First-principles data

DD-PBE0 run on GaGeO3 (space group P-31m), -3.6% [11-20] uniaxial strain, lateral dimensions fixed finished: calculated band gap = 5.32 eV